First-principles data

Q: What does ωB97X-D3(BJ) give for an intermediate of the gas-phase silylation IrCp(CO)2 + SiH4 → Ir(SiH3)(CO)2 + CpH (singlet spin state, its reacting bonds limited to the old iridium–carbon and the new iridium–silicon)?
A: The Ir–C distance (bond broken in the reaction) is 2.21 Å, the MBO(Ir–C) for the bond broken during the reaction is 1.12, the H–Si distance (bond broken in the reaction) is 2.54 Å, the MBO(H–Si) for the bond broken during the reaction is 0.08, the Ir-Si bond distance (bond that forms during the reaction) is 2.34 Å and the bond order (Mayer) of the Ir–Si bond formed on going from reactants to products is 0.94.

Q: What does ωB97X-D3(BJ) give for the gas-phase protolysis Ir(C2H4)2Cp + HCOOH → Ir(C2H4)2(HCOO) + CpH?
A: The d(Ir-C) for the reacting bond of reactant 1 is 2.19 Å, the MBO(Ir–C) for the reacting bond in the first reactant is 1.98, the Ir partial charge in the first reactant (Hirshfeld scheme) is 0.20 e, the length of the reacting H–O bond in the second reactant is 0.97 Å and the H–O Mayer bond order in the second reactant (reacting bond) is 0.95.

Q: What does ωB97X-D3(BJ) give for the transition state of the gas-phase protolysis Ir(EtCp)(cod) + N2H4 → Ir(NH2NH)(cod) + EtCpH (singlet path; EtCpH: 1-ethylcyclopentadiene, cod: 1,5-cyclooctadiene)?
A: The breaking iridium–carbon bond distance is 2.26 Å, the Ir-C Mayer bond order (breaking bond) is 0.94, the breaking hydrogen–nitrogen bond distance is 1.55 Å, the H-N Mayer bond order (breaking bond) is 0.21, the forming Ir–N bond length is 2.05 Å and the forming-bond Ir-N Mayer BO is 0.75.

Task: estimate the ωB97X-D3(BJ) result for gaseous Ir(CO)4⁺ (singlet, cation of: tetracarbonyliridium).
Answer: Ir–C interatomic distance (central atom to ligand) 1.972 Å, minimum C-Ir-C angle 90 ° and largest ∠C–Ir–C 180 °